Calculations on rutile VO2 with HSEsol yield a net magnetic moment of 0.33 μB per atom.